Simulation summary

* monolayer of In₂SeTe₂ adopting the α-In₂Se₃ structure, layer sequence Te–In–Se–In–Te from top to bottom, uniform polarization reversal at fixed lattice, starting with the fourfold metal below and sixfold above, s is the path length over all atoms: r2SCAN+rVV10 (remark: not checked against measurements) middle anion height relative to the mean metal height, up positive, at s = 0.29 Å 0.45 Å, middle anion height relative to the mean metal height, up positive, at s = 0.58 Å 0.43 Å, middle anion height relative to the mean metal height, up positive, at s = 0.88 Å 0.39 Å, middle anion height relative to the mean metal height, up positive, at s = 1.18 Å 0.34 Å, middle anion height relative to the mean metal height, up positive, at s = 1.48 Å 0.28 Å, middle anion height relative to the mean metal height, up positive, at s = 1.78 Å 0.19 Å